ScSb2Se2S2Br [C2/m] by HSEsol (remark: doubtful: it includes the strain energy of another functional's geometry) -> alloy formation enthalpy from the C2/m parent compounds ScSb2S4Br and ScSb2Se4Br -12.26 meV atom⁻¹